When O on Pd(111) under +5% strain is calculated with the mean of r2SCAN and BEEF-vdW, the O adatom adsorption energy (1/4 ML) is -1.51 eV, the differential O adsorption energy from 1/4 to 1/2 ML is -0.97 eV, the out-of-plane O vibration frequency at 1/4 monolayer is 369 cm^-1 and the E(swapped) − E(unswapped) for the top two layers under oxygen is 0.00 eV/atom.
We ran r2SCAN (VASP, on a learned potential's structure, repeats: 2x2x1) on the O jump along Si(0)–Si(I)–O at the SiO2/Si(001) interface (structure A, entry 16, with a Si–Si distance of 2.34 Å and a Si–O–Si angle of 139°) and found that its ΔE_f referenced to the same atom in the Si crystal is -0.38 eV.
When Sb_Si at the a-Ti0.50Si0.50/Si contact (plane 4, site 1, 4 Si neighbours, sample 14) is calculated with r2SCAN, the ΔV (doped − undoped) is 9.13 Å³, the energy change remaining after removal of the dopant is -1e-05 eV and the absolute residual ΔV after dopant removal is 0.19 Å³.
We ran HSE06 on H hopping along Si⁰-Si¹⁺-O at a Si(110)/SiO2 interface, model G (entry 52: Si-Si 2.37 Å, Si-O-Si 150°) and found that its migration barrier is 0.14 eV.